Calculated properties

compound, system, functional, remark, shortest bond length between an N atom of the adsorbate and an Mo atom of the surface [angstrom]
"N2O adsorbed on Mo(110), with half a layer of O in threefold hollows (2×1)", "coverage 0.89 per nm², intact", rev-vdW-DF2, "at best metastable, as a reacted form is lower in r2SCAN+rVV10", 2.06